Simulation summary

At the DD-PBE0 on HSE06 geometries level, tantalum substituting for hafnium paired with aluminum substituting for hafnium in monoclinic hafnium oxide (P21/c) (charge +1, spin 1/2, about C1 symmetry, nucleus: Hf with 7 O at 2.03 to 2.28 Å, 2.28 Å from the atom with the most spin) (remark: a lower, rearranged state exists; the isotropic part lacks core polarization) shows an A_iso(¹⁷⁷Hf) of -14.3 MHz and an axial part (A∥ − A_iso)/2 of the ¹⁷⁷Hf hyperfine tensor of -0.73 MHz.